Simulation summary

According to r2SCAN, a Ga atom (neighbours O at 1.79, 1.83 and 1.88 Å; nearest metal Zn at 2.91 Å; 1.81 Å from the defect) at an O vacancy (charge +1; the missing O was bonded to 1 In, 1 Ga and 1 Zn; nearest metals Ga at 1.8 Å, In at 2.1 Å, Zn at 2.7 Å, Zn at 3.0 Å and Ga at 3.4 Å) in a-InGaZnO4 (remark: a learned potential made the glass; this form is never the stable one in HSE06) has a net s spin on the atom (in its PAW sphere) of 0.042 electrons, a net p spin on the atom (in its PAW sphere) of 0.058 electrons and a net d spin on the atom (in its PAW sphere) of 0.015 electrons.

According to PBEsol on HSE06 geometries, an Y-site vacancy in cubic Y2O3 (charge 0, spin 1/2, on the Y site with 6 O at a mean 2.28 Å, about C2 symmetry, nucleus: Y with 6 O at 2.19 to 2.61 Å, 2.61 Å from the atom with the most spin, mean of 2 alike) has a net spin on the atom (in its Voronoi cell) of -0.001 electrons.

According to ωB97M-V without VV10//ωB97X-D3(BJ), gaseous InMe2(NMe2) (name: (dimethylamido)dimethylindium) (remark: not checked against measurements) has a mean static electronic polarizability of 15.0 Å³.

According to r2SCAN, a free-standing 1.23 nm thick (111) film of CoSi2 (Fm-3m) (12 atomic layers, both faces Si-terminated and cut 0.77 Å above the next Co layer, with 8.2 F atoms/nm² adsorbed in an ordered layer on the top face, 300 K, current along [10-1]) (remark: not checked against measurements) has a ballistic conductance per width (Fermi level shifted by -0.2 eV) of 12.0 G₀/nm, a ballistic conductance per width (Fermi level shifted by -0.1 eV) of 12.1 G₀/nm, a ballistic conductance per width (Fermi level shifted by +0.1 eV) of 9.96 G₀/nm and a ballistic conductance per width (Fermi level shifted by +0.2 eV) of 8.72 G₀/nm.

According to rev-vdW-DF2//r2SCAN+rVV10, the reaction MoCl3* → MoCl2* + Cl* (further dissociation; following MoCl5 → MoCl4* + Cl* and then MoCl4* → MoCl3* + Cl*; the grafted Mo is bonded to three Mo of the surface) on clean molybdenum (110) surface (1.12 nm² supercell) (remark: not checked against measurements) has a reaction energy of -0.55 eV and a reaction energy (to the product, at the best site found) of -0.88 eV.

At the RPBE-D3//r2SCAN+rVV10 level, hydroxylated monoclinic HfO2(-111) with 2.3 terminal OH, 2.3 bridging OH and 2.3 H2O per nm², with H2O2 adsorbed (molecular adsorbate, areal density 0.76 nm⁻²) (remark: not checked against measurements) shows an adsorption energy (negative if bound) of -1.05 eV.

According to PBEsol with a finer k-mesh on r2SCAN+rVV10 geometries, a short-circuited Zr(0001)/wurtzite AlN(0001)/Zr(0001) capacitor (8 cation planes thick, hcp Zr strained to fit the film, single domain) (remark: the same calculation in HSE06 missed its lab check; an electrode reconstructed; an interface reacted) has an electron barrier (interface that the polarization points away from) of 1.80 eV, an electron barrier (interface that the polarization points toward) of 2.23 eV, a hole barrier (interface that the polarization points away from) of 2.44 eV and a hole barrier (interface that the polarization points toward) of 2.01 eV.

According to r2SCAN+rVV10, the antipolar Pbca phase of ZrO2 with Sr substituted on 6.25% of the cation sites and 3.12% of the O sites vacant for charge compensation (σ = 0, single SQS configuration, Zr30Sr2O62) (remark: not checked against measurements) has an energy relative to the polar Pca21 phase of -22.0 meV per formula unit.

According to RPBE ΔSCF on r2SCAN+rVV10 geometries, a C atom (bonded to O and Mo; one of 3 alike) of intact adsorbed Mo(CO)6 on bare, unpassivated (110) RuAl (areal coverage of 1.00 per square nanometer) (remark: not checked against measurements; at best metastable, as a reacted form is lower) has a core-level C 1s binding-energy shift (relative to C bonded to O and Mo in gaseous hexacarbonylmolybdenum, after adding the adsorbate-free surface's work function) of -2.74 eV.

At the HSE06 level, Hf2Be17 (R-3m) (r2SCAN structure) shows a mean Fermi velocity of 7.44 ×10⁵ m/s.

According to scalar-relativistic CCSD(T), the isolated neutral P–P diatomic system (lowest-lying state found, measured from the free-atom dissociation limit) (remark: not checked against measurements) has an interaction energy (1.5 Å apart) of 0.659 eV, an interaction energy (1.6 Å apart) of -2.202 eV and an interaction energy (1.8 Å apart) of -4.522 eV.

According to PBEsol, the band of the rock of CH3 bonded to O (4 modes per cell) at the reacting site after the step O-H* + SiPh(OMe)3 → O-SiPh(OMe)2* + MeOH on amorphous SiO2 with 4.1 OH/nm² (1.5 nm² surface cell) (remark: not checked against measurements; one small patch, and a learned potential made the glass; the product may have lower forms) has an infrared intensity (per cell, field normal to the surface) of 14 km/mol.

According to r2SCAN+rVV10, a surface Rh atom (bonded to 9 Rh, and to O of the adsorbate; 0.1 Å above the adsorbate-free surface's top heavy atom) beside the adsorbed product of the step MoO2Cl* → MoO2* + Cl* (earlier: MoO2Cl2 dissociates at its bond to Cl) on pristine rhodium (111) substrate (areal coverage of 1.01 per square nanometer) (remark: the product may have lower forms) has a shortest bond length Rh-Rh of 2.67 Å, a longest bond length Rh-Rh of 2.75 Å and a bond length Rh-O (to the adsorbate) of 2.09 Å.

According to PBEsol ΔSCF on r2SCAN geometries, a Ta atom (bonded to 5 N at 1.98 to 2.40 Å and 1 O at 2.23 Å; 2.0 Å from the defect's centre; in the electrode's outer plane) at an O vacancy (2.0 Å into the amorphous HfO2 from the electrode's outer plane) in a stack of a-HfO2 between two TaN(001) contacts (4.8 extra O/nm²) (remark: atoms' shifts narrowly missed their lab check; one small model of the interface; the stack has a lower, rebuilt form; includes a wider rearrangement of the stack; atoms move off their sites; a lower structure may be missing) has a difference of the Ta 4f binding energy from that of gaseous TaF5 (the solid's counted from the Fermi level, and the gas's from the vacuum level) of -11.30 eV, a core-level Ta 4f binding-energy shift (relative to the mean line inside the electrode without the defect) of 0.09 eV, an initial-state part of the Ta 4f shift (relative to the mean line inside the electrode without the defect) of 0.05 eV and a final-state (screening) part of the Ta 4f shift (relative to the mean line inside the electrode without the defect) of 0.04 eV.

At the RPBE//r2SCAN+rVV10 level, the reaction Ru(EtCp)(dmpd) → Ru(EtCp)* + dmpd* (Ru(EtCp)(dmpd) = (2,4-dimethylpentadienyl)(ethylcyclopentadienyl)ruthenium) on bare TiN(100) (1.16 nm² cell) (remark: not checked against measurements) shows a reaction energy (from the separated reactants to the adsorbed products, with the surface annealed) of 1.63 eV.

At the TASK on r2SCAN+rVV10 geometries level, the short-circuited Ru(0001)/Pca2_1-ZrO2(001)/Ru(0001) heterostructure (single-domain film of 8 cation planes, atomically sharp contacts to hcp ruthenium strained to match it, polarization with respect to the cubic fluorite phase) (remark: the same calculation in HSE06 missed its lab check; the electrode is strained by up to 5.5%) shows an electron barrier (interface that the polarization points away from) of 2.30 eV, an electron barrier (interface that the polarization points toward) of 2.55 eV, a hole barrier (interface that the polarization points away from) of 2.82 eV and a hole barrier (interface that the polarization points toward) of 2.57 eV.

According to B3LYP-D4/C-PCM, the aqueous cleavage of the Si-O bond of SiH2(OSiH3)-OSiH3 (a cluster model of hydrogen silsesquioxane) by water (3 further explicit waters, in pure water, associative path) (remark: this method missed its lab check) has a Gibbs energy rise at 25 °C (between the two points that set ωB97M-V's barrier) of 84.8 kJ/mol.

At the optB88-vdW on rev-vdW-DF2 geometries level, an ordered monolayer of the silanetriol C12H28O3Si (O-H* + R-Si(OH)3 → O-Si(OH)2R* + H2O, R = dodecyl) on hydroxylated α-Al2O3(0001) surface with 15.3 bridging OH groups per nm² (coverage 5.11 molecules nm⁻², 1 per surface cell) (remark: this kind of calculation missed its lab check; such changes were mostly too negative; the silanes aren't cross-linked) shows a change in work function on coating (the step in the vacuum level, with no band bending) of 1.00 eV.

At the PBE0-D3(BJ)/SMD//B3LYP-D4 level, the splitting of Si(GeH3)(OH)2-GeH3 (model cluster for SiGe) at its Si–Ge bond by the OH⁻ anion together with the N(CH3)4⁺ cation in aqueous medium (reactants plus 3 explicit H2O, preformed etchant complex conc. 1 M, associative mechanism) (remark: this method missed its lab check) shows a Gibbs energy of the reactant complex relative to the separated reactants (25 °C) of -24.1 kJ/mol, a Gibbs energy of the first transition state relative to the separated reactants (Si-O forms, 25 °C) of 33.2 kJ/mol, a Gibbs energy of the first intermediate relative to the separated reactants (adduct, 25 °C) of -6.6 kJ/mol, a Gibbs energy of the second transition state relative to the separated reactants (Si-Ge breaks, 25 °C) of -0.7 kJ/mol, a Gibbs energy of the second intermediate relative to the separated reactants (with the bond broken and a new group on the center, 25 °C) of -46.2 kJ/mol and a Gibbs energy of the third transition state relative to the separated reactants (H transfer, 25 °C) of -36.0 kJ/mol.

At the RPBE//rev-vdW-DF2 level, the surface reaction MoO(NH2)Cl4(ads) + H(ads) → MoO(NH2)Cl3(ads) + HCl(ads) on Mo/N-terminated β-Mo2N(001) (remark: this method puts whole depositions too far uphill) shows a reaction energy (each species adsorbed separately) of -1.24 eV.

At the scalar-relativistic PBE0 level, an isolated Rh⁰–Pd⁰ atom pair (lowest-lying state found, measured from the free-atom dissociation limit) (remark: not checked against measurements) shows an interaction energy (0.35 Å apart) of 8236.2 eV, an interaction energy (0.4 Å apart) of 5638.7 eV, an interaction energy (0.45 Å apart) of 4018.1 eV, an interaction energy (0.5 Å apart) of 2961.7 eV, an interaction energy (0.6 Å apart) of 1689.3 eV and an interaction energy (0.7 Å apart) of 974.0 eV.

At the ωB97X-D3(BJ) level, the gas-phase oxidative addition Mo(CO)5 + CH4 → MoH(CH3)(CO)5 shows a C-H distance (broken bond, in the product) of 3.82 Å, a C-H Mayer bond order (broken bond, in the product) of 0.00, a Mo-C distance (new bond in the product) of 2.29 Å, a Mo-C Mayer bond order (new bond in the product) of 0.94, a Mo-H distance (new bond in the product) of 1.71 Å and a Mo-H Mayer bond order (new bond in the product) of 0.70.

According to HSE06 + Boltzmann transport with a constant mean free path, monoclinic TaNi3 (crystal structure from r²SCAN, cell edges a, b, c in order of increasing length) (remark: not checked against measurements) has a transverse orbital magnetoresistance Δρ/ρ (averaged over three axes, with field times mean free path at 100 T nm) of 1.2 %, a transverse orbital magnetoresistance Δρ/ρ (averaged over three axes, with field times mean free path at 1000 T nm) of 42 %, a longitudinal orbital magnetoresistance Δρ/ρ (averaged over three axes, with field times mean free path at 100 T nm) of 0.56 % and a longitudinal orbital magnetoresistance Δρ/ρ (averaged over three axes, with field times mean free path at 1000 T nm) of 15 %.

According to r2SCAN, an O atom (bonded to 2 Ga and 1 Zn; 3.77 Å from the defect) at an O vacancy holding two H (charge +2; as one H on metal and a hydroxyl; the missing O was bonded to 3 Ga; nearest metals Ga at 1.8 Å, Ga at 1.9 Å, Ga at 2.2 Å, Ga at 3.4 Å and Ga at 3.7 Å) in amorphous Ga-Zn mixed oxide with a molar Ga-to-Zn ratio of 5:1 (remark: not checked against measurements; a learned potential made the glass; without the cell's charged background, about 0.2 eV higher per unit of positive charge; with the core hole its sign may differ) has an initial-state O 1s binding-energy shift (relative to its element's mean in the defect-free film) of 0.23 eV and an initial-state O 1s binding-energy shift (relative to the same atom without the defect) of 0.05 eV.

At the transition-state theory on ωB97M(2)//PBE0-D3(BJ) level, the gas-phase reaction Zn(OiPr)2 + H2O → Zn(OH)(OiPr) + iPrOH (remark: not checked against measurements; the saddle lies below the separated products; the reactants first form a complex; the barrier from the reactants' complex may be much higher) shows a log10 of the rate per molecule in s⁻¹ under 100 Pa of the co-reactant (200 °C) of 3.8, a log10 of the rate per molecule in s⁻¹ under 100 Pa of the co-reactant (300 °C) of 3.5 and a log10 of the rate per molecule in s⁻¹ under 100 Pa of the co-reactant (400 °C) of 3.3.

According to r2SCAN on HSE06 geometries, interstitial O adjacent to interstitial O in HfZrO4 (Pc) (polar orthorhombic phase, Hf and Zr in alternate (001) planes, charge +1, spin 1/2, about C1 symmetry, nucleus: O with 1 O at 1.43 Å, 2 Hf at 2.08 to 2.15 Å and 1 Zr at 2.74 Å, part of the defect, 3.2 Å from the atom with the most spin) (remark: this charge is never the stable one; in a test radical the isotropic part was over 25% off the all-electron value) has an isotropic ¹⁷O hyperfine coupling a of -7.59 MHz and an axial ¹⁷O hyperfine coupling b (A∥ = a + 2b) of -10.1 MHz.

At the r2SCAN level, a Co dopant on an Al site in β-NiAl (remark: not checked against measurements) shows an isotropic principal value of the elastic dipole (positive if it expands the crystal) of -1.3 eV.

At the PBE0-D3(BJ)//ωB97X-D3(BJ) level, the gas-phase fragmentation of Pd(PF3) into atomic palladium and PF3 (remark: not checked against measurements) shows a bond dissociation energy at 0 K of 2.04 eV.

At the B3LYP-D4/C-PCM with no outer waters level, aqueous [Zn(NH2OH)(H2O)5]²⁺ (octahedral, singlet, ligand bound by 1 amine N, protonated at O on N; ligand, in any protonation state: hydroxylamine) (remark: a structure keeps a stray imaginary mode) shows a highest harmonic wavenumber of 3825 cm-1.

At the r2SCAN+rVV10 level, a short-circuited Ru(0001)/wurtzite AlN(0001)/Ru(0001) capacitor (6 cation planes thick, hcp Ru strained to fit the film, abrupt single-domain model, planes counted from the interface that the polarization points away from) (remark: not checked against measurements) shows an out-of-plane polar cation-anion offset in cation plane 1 of 0.57 Å, an out-of-plane polar cation-anion offset in cation plane 2 of 0.59 Å, an out-of-plane polar cation-anion offset in cation plane 3 of 0.59 Å, an out-of-plane polar cation-anion offset in cation plane 4 of 0.59 Å, an out-of-plane polar cation-anion offset in cation plane 5 of 0.59 Å and an out-of-plane polar cation-anion offset in cation plane 6 of 0.63 Å.

At the r2SCAN+rVV10 level, layered hexagonal (held flat) GaN with Ca on 8.33% of the cation sites and Zr on 8.33% of the cation sites (stress-free, one quasi-random Ga40Ca4Zr4N48 cell) shows a volume per cation site of 23.45 Å³ and a c/a ratio of 1.377.

At the r2SCAN level, B2 ScPd (remark: not checked against measurements) shows a share of the Fermi surface area (open sheets) of 82 % and a share of the Fermi surface area (closed electron pockets) of 18 %.